First-principles data

PBEsol+D3(BJ) gives Cu2GaBS4 (I-4) a heat of formation of -0.58 eV/atom.
r²SCAN gives Hf2AlC (R-3m) a heat of formation of -0.76 eV/atom.
r²SCAN predicts that Ba2GeTe4 (P21/m) has a heat of formation of -1.24 eV/atom.
r²SCAN+rVV10 predicts that Hg3STe2 (Cmc21) has a heat of formation of -0.18 eV/atom.